Within rev-vdW-DF2//r²SCAN+rVV10, HCl adsorbate on Si–H-functionalized α-cristobalite SiO2(101) (Si–H: 4.9 nm⁻²) (associative (non-dissociative) adsorption at 0.61 nm⁻²) (remark: not checked against measurements) is found to have an adsorption energy (negative if bound) of -0.23 eV.

the yttrium nickel silicide YNi2Si2 [#139] was studied in RPBE (remark: not checked against measurements), where its electron-phonon coupling constant λ equals 0.406, its transport electron-phonon coupling constant λ_tr (along a) equals 0.453, its transport electron-phonon coupling constant λ_tr (along c) equals 0.453 and its logarithmic average phonon energy ω_log equals 20.5 meV.

Mo in an interstitial position in rhombohedral yttrium oxide fluoride was studied in r2SCAN (remark: this charge state isn't settled), where its Bader charge of the Mo atom (defect charge +6) equals 2.80 e, its Bader charge of the Mo atom (defect charge +5) equals 2.47 e, its Bader charge of the Mo atom (defect charge +4) equals 2.15 e, its Bader charge of the Mo atom (defect charge +3) equals 1.78 e, its Bader charge of the Mo atom (defect charge +2) equals 1.40 e and its Bader charge of the Mo atom (defect charge +1) equals 1.01 e.

Within r2SCAN, Ga substituting for Al in 2H-aluminium nitride (zero net charge) is found to have a displacement of Ga from the lattice site of 0.01 Å.

Within HISS, Zn on Hf's site near the interface of amorphous HfO2 on amorphous InGaZn4O7 (4.7 Å into the amorphous HfO2 from interface 1, at a site bonded to 7 O, Fermi level at the VBM of amorphous InGaZn4O7, against hcp Zn and hcp Hf) (remark: one site in one model; a hybrid's energy for a metal is a doubtful reference; not checked against measurements) is found to have a formation energy (charge 0) of 9.10 eV.

Within r²SCAN on r²SCAN+rVV10 geometries, a Cl atom (bonded to Al, and to Cu of the surface) of intact adsorbed AlMe2Cl on bare (111)-oriented copper surface (1.14 nm⁻² coverage) is found to have a Bader charge of Cl (ground state) of -0.73 e, a Bader charge of Cl (with the core hole, counting its charge) of -0.09 e and an adsorbate's gain of Bader electrons with the core hole (which overstates the charge transfer) of 0.52.

Within RPBE on rescaled r²SCAN geometries, a free-standing 0.47 nm diameter [10-10] nanowire of Ru [P63/mmc] (6 atoms per repeat) (remark: not checked against measurements) is found to have an excess energy over the bulk crystal (0 K) of 2.107 eV/atom and an excess energy per nominal surface area (0 K) of 2.87 J/m².

the gas-phase reaction RuCp(SiH3)(CO)2 → RuCp(SiH3)(CO) + CO was studied in PBE0-D3(BJ) (remark: this method missed its lab check), where its bond dissociation enthalpy at 298 K equals 204.0 kJ/mol and its reaction entropy at 298 K and 1 bar equals 158 J/(mol K).